DFT results

When an orthorhombic (Pca2_1) Hf₀.₅Zr₀.₅O₂(001) ferroelectric capacitor with Ti-terminated TiN(111) electrodes at zero bias (8 cation planes thick, ordered alloy, rock-salt TiN strained to fit the film, abrupt single-domain model, polarization counted from cubic fluorite, with Ru in place of the metal of the electrode's first plane at its top interface, at the top electrode) is calculated with r²SCAN+rVV10 (remark: this method missed its lab check; includes any change in the interface's bonding), the Φ_n(P away from electrode) − Φ_n(P toward electrode) is -1.34 eV and the effective screening length of the electrodes is -0.103 angstrom.